Simulation summary

Calculations on Pb2ZnTe3 in I4/mmm (at 0.5 GPa) with r2SCAN meta-GGA (remark: doubtful) yield a density of states within about 0.2 eV of the Fermi level of 0.061 states/eV per atom.

Calculations on Co3 Pd3 Sb2 in P4mm (on the lattice of Co3Ni3Sb2) with DFT-LDA yield a density of states within about 0.2 eV of the Fermi level of 0.685 states/eV per atom, a spin polarisation near the Fermi level of -9.07 % and a largest spin moment on one atom of 0.380 μB.

With GGA-PBE, we obtain for Al2 Cu1 in P-3m1 a density of states within about 0.2 eV of the Fermi level of 0.245 states/eV per atom and a mean Fermi velocity of 10.15 10⁵ m/s.

Calculations on B1 TiC with GGA-PBEsol yield a density of states within about 0.2 eV of the Fermi level of 0.150 states/eV per atom, a shear modulus (Hill average) of 189.1 GPa, a Young's modulus (Hill average) of 459.4 GPa, an elastic constant C11 of 559.0 GPa, an elastic constant C12 of 123.5 GPa and an elastic constant C44 of 172.1 GPa. As measured, it has a shear modulus of 186 GPa (face centered cubic), a Young's modulus of 451 GPa (NaCl type, 298 K), a C11 of 500 GPa (NaCl structure), a C12 of 113 GPa (NaCl structure) and a C44 of 175 GPa (NaCl structure).

Calculations on Ge1 Ru2 Si1 in P4/mmm (-1% biaxial strain in the (110) plane) with r2SCAN meta-GGA yield a density of states within about 0.2 eV of the Fermi level of 0.148 states/eV per atom, an energy relative to the unstrained cell of 3.379 meV/atom and a mean in-plane stress, positive in tension of -4.033 GPa.

Calculations on Cu2 Y3 in P63/m (+3% biaxial strain in the (11-20) plane) with GGA-PBEsol yield a density of states within about 0.2 eV of the Fermi level of 1.115 states/eV per atom, an energy relative to the unstrained cell of 7.546 meV/atom and a mean in-plane stress, positive in tension of 1.899 GPa.

With LDA (VWN), we obtain for Ag1 Au1 Sb2 in Cmmm a density of states within about 0.2 eV of the Fermi level of 0.388 states/eV per atom and a mean Fermi velocity of 12.08 10⁵ m/s.

Calculations on Cu1 Ga1 S5 Sb2 in P3m1 with r²SCAN+D3(BJ) yield a density of states within about 0.2 eV of the Fermi level of 0.168 states/eV per atom.

With GGA-PBEsol, we obtain for Co1 Ni1 Ru1 in Imm2 (on the lattice of CoNiCu) a density of states within about 0.2 eV of the Fermi level of 1.188 states/eV per atom and a mean Fermi velocity of 2.649 10⁵ m/s.

Calculations on As1 La1 in Fm-3m (on the lattice of LaP) with GGA-PBEsol (remark: doubtful) yield a density of states within about 0.2 eV of the Fermi level of 0.133 states/eV per atom.

With LAK, we obtain for Cd1 S2 Sn1 in Pmm2 (on the lattice of PbSnS2) a density of states within about 0.2 eV of the Fermi level of 0.113 states/eV per atom.

With revTPSS, we obtain for Ca1 Cd1 Sn2 in P4/mmm a density of states within about 0.2 eV of the Fermi level of 0.387 states/eV per atom.

With r2SCAN meta-GGA, we obtain for Ge2 Nb1 Si2 Ti3 in Pmmm (+1% uniaxial strain along [001]) a density of states within about 0.2 eV of the Fermi level of 0.550 states/eV per atom, an energy relative to the unstrained cell of 0.847 meV/atom and a uniaxial stress, positive in tension of 1.462 GPa.

With GGA-PBEsol, we obtain for C1 Hf1 N4 Ti4 in Imm2 (on the lattice of HfZr4CN4) a density of states within about 0.2 eV of the Fermi level of 0.443 states/eV per atom.

With GGA-PBEsol, we obtain for Si1 Sn1 in Pmm2 (remark: doubtful) a density of states within about 0.2 eV of the Fermi level of 0.072 states/eV per atom.

With DFT-LDA, we obtain for TiNbAl2 in Pmmm a density of states within about 0.2 eV of the Fermi level of 0.666 states/eV per atom and a mean Fermi velocity of 3.867 10⁵ m/s.